First-principles data

With PBEsol, we obtain for Ca-Sn co-doped wurtzite GaN with 8.33% Ca and 8.33% Sn on the cation sites (0 GPa, Ga$_{40}$Ca$_4$Sn$_4$N$_{48}$ quasirandom supercell, single configuration) (remark: not checked against measurements) a squared thickness-mode coupling factor k_t² of 2.8 %.

Calculations on GaN (wurtzite), Yb content 16.7% of cation sites (0 GPa, Ga$_{40}$Yb$_8$N$_{48}$ quasirandom supercell, single configuration) with HSE06 (remark: not checked against measurements) yield a squared thickness-mode coupling factor k_t² of 5.2 %.

With HSE06, we obtain for AlN (wurtzite), Yb content 16.7% of cation sites (0 GPa, Al$_{40}$Yb$_8$N$_{48}$ quasirandom supercell, single configuration) (remark: the same calculation in r2SCAN+rVV10 missed its lab check) a squared thickness-mode coupling factor k_t² of 11.4 %.

With LDA, we obtain for Mg-Zr co-doped wurtzite AlN with 8.33% Mg and 8.33% Zr on the cation sites ((0001) epitaxial film, -3% biaxial strain, alloy modeled by one Al$_{40}$Mg$_4$Zr$_4$N$_{48}$ SQS) (remark: the same calculation in r2SCAN+rVV10 missed its lab check) a squared thickness-mode coupling factor k_t² of 5.5 %.

With PBEsol, we obtain for wurtzite Ga0.75Sc0.25N with Lu on 8.33% of the cation sites (stress-free, one quasi-random Ga32Sc12Lu4N48 cell) (remark: not checked against measurements) a squared thickness-mode coupling factor k_t² of 11.6 %.

Calculations on Ca-Hf co-doped wurtzite AlN with 8.33% Ca and 8.33% Hf on the cation sites ((0001) epitaxial film, -3% biaxial strain, alloy modeled by one Al$_{40}$Ca$_4$Hf$_4$N$_{48}$ SQS) with PBEsol (remark: the same calculation in r2SCAN+rVV10 missed its lab check) yield a squared thickness-mode coupling factor k_t² of 3.6 %.

Calculations on wurtzite AlN with Ga on 4.17% of the cation sites and Lu on 4.17% of the cation sites (stress-free, one quasi-random Al44Ga2Lu2N48 cell) with r2SCAN (remark: the same calculation in r2SCAN+rVV10 missed its lab check) yield a squared thickness-mode coupling factor k_t² of 6.8 %.

Calculations on Mg-Hf co-doped wurtzite Al$_{0.75}$Sc$_{0.25}$N with 8.33% Mg and 8.33% Hf on the cation sites (0 GPa, Al$_{28}$Sc$_{12}$Hf$_4$Mg$_4$N$_{48}$ quasirandom supercell, single configuration) with r²SCAN+rVV10 (remark: this method missed its lab check) yield a squared thickness-mode coupling factor k_t² of 24.6 %.